Calculated properties

Crystal, Symmetry, Theory, Result
LiNp₅S₈, P1, r²SCAN, nearest-neighbour Li–S distance 2.75 Å; nearest-neighbour Np–S distance 2.80 Å
Zr₆NbZn, Fmmm, r²SCAN, electric field gradient Vzz at Nb 3.40 ×10²¹ V/m²; asymmetry parameter of the electric field gradient at Nb 0.57; Nb NQCC (absolute value) 26.3 MHz; highest Nb NQR frequency 4.27 MHz; electric field gradient Vzz at Zn 0.43 ×10²¹ V/m²; asymmetry parameter of the electric field gradient at Zn 0.94
CaNiCuP2, I-4m2, r²SCAN, imaginary part of the dielectric constant due to interband transitions at 0.5 eV 13; imaginary part of the dielectric constant due to interband transitions at 0.75 eV 10; imaginary part of the dielectric constant due to interband transitions at 1 eV 7.3; imaginary part of the dielectric constant due to interband transitions at 1.25 eV 9.3; imaginary part of the dielectric constant due to interband transitions at 1.5 eV 25; imaginary part of the dielectric constant due to interband transitions at 2 eV 10
Ti₆FeGe₂, P6̄2m, r²SCAN, nearest-neighbour Ti–Fe distance 2.39 Å; nearest-neighbour Ti–Ge distance 2.70 Å